Calculated properties

[PBE+D3] (100)-oriented orthorhombic Li₂GeO₃ surface (No. 36), 9.6 Å thick layer: ionization potential = 6.32 eV
[LDA] (101̄0)-oriented wurtzite GaP surface, 13.3 Å thick layer: ionization potential = 5.37 eV [experiment: GaP (F-43m): ionisation energy 5.86 eV]
[RPBE] (101̄0)-oriented hexagonal MgS surface (No. 186), 6.9 Å thick layer: ionization potential = 6.06 eV
[PBEsol] (112̄0)-oriented InN surface, 5.4 Å thick layer: ionization potential = 5.28 eV
[HSE06] (100)-oriented orthorhombic In₃PAsSb surface (No. 44), 10.9 Å thick layer: ionization potential = 5.03 eV
[WC] (001)-oriented monoclinic LiNbO₃ surface (No. 15), 4.9 Å thick layer: ionization potential = 6.19 eV
[PBE+D3(BJ)] monoclinic MgCdI₄ (No. 12), two-dimensional crystal, 4 layers thick: ionization potential = 6.23 eV
[AM05] (001)-oriented cubic CdO surface (No. 225), 4.7 Å thick layer: ionization potential = 4.87 eV
[PBE] GaAl4As5 (R3m), (11-20) surface, 4.1 Å film: ionization potential = 5.54 eV
[PBEsol] (112̄0)-oriented trigonal MgCdZnO₃ surface (No. 156), 10.0 Å thick layer: ionization potential = 5.64 eV
[r²SCAN] BiSb₃S₃Te₃, neutral antisite S on the Te sublattice (site 1 of 3) in a sheet, simulation box of 20 atoms (remark: doubtful): ionization potential = 5.83 eV
[r2SCAN+rVV10] (010)-oriented orthorhombic Cd₂HgSTe₂ surface (No. 44), 8.9 Å thick layer: ionization potential = 5.52 eV